At the r²SCAN with HSE06's shift level, amorphous (Al2O3)0.361(CaO)0.395(SiO2)0.245 (remark: a learned potential made the glass) shows a calculated optical band gap (Tauc) of 5.882 eV and a refractive index at 633 nm of 1.648. At the r2SCAN meta-GGA level, La-site Yb (YbLa) in amorphous La18.18Si18.18O63.64 (at.%) (mean over sites, Fermi level at the valence band's top, against fcc Yb and double hcp La) (remark: the same calculation in HSE06 failed its lab check; a learned potential made the glass) shows a defect formation energy (q = +1) of 1.03 eV, a defect formation energy (q = 0) of 1.14 eV and a defect formation energy (q = -1) of 4.19 eV. According to r2SCAN meta-GGA, Ga-site Zn (ZnGa) in amorphous Ga40O60 (at.%) (mean over sites) (remark: the same calculation in HSE06 failed its lab check; a learned potential made the glass) has a (0/−) level relative to the valence band maximum of 0.47 eV. According to r²SCAN with HSE06's shift, amorphous (La2O3)0.333(TeO2)0.667 (remark: a learned potential made the glass) has a calculated optical band gap (Tauc) of 3.778 eV and a refractive index at 633 nm of 2.029.